Computed values

formula & theory & ω_log [meV] & London magnetic penetration depth of the defect-free crystal [nm] & intrinsic coherence length ξ0 [nm] & product λ⟨ω²⟩ of EPC constant and mean square phonon frequency [meV²] \\
\hline
CsCl-type RuSc & DFT (PBEsol) & 18.4 & 31 & 1625 & 172 \\